Crystal  Symmetry  Functional  Total magnetic moment per atom [Bohr magnetons per atom]
HgCdAsBr  Pmma  vdW-DF3-opt2  0.0